Computed values

Li$_{4}$Pt$_{3}$Si [#155], electrons by HSE06+SOC → Seebeck coefficient at 300 K (doping 1e+18 per cm³) 0 μV/K, Seebeck coefficient at 300 K (doping 1e+19 per cm³) 0 μV/K, Seebeck coefficient at 300 K (doping 1e+20 per cm³) 0 μV/K, Seebeck coefficient at 300 K (doping 1e+21 per cm³) 1 μV/K
Ba$_{2}$P$_{2}$O$_{7}$ (dibarium pyrophosphate) [#62] by DFT (r2SCAN) → energy above hull 0.0 meV/atom, cohesive energy 5.81 eV/atom, density 4.10 g/cm³; vs measured: density 3.9 g/cm³ (orthorhombic, 293 K)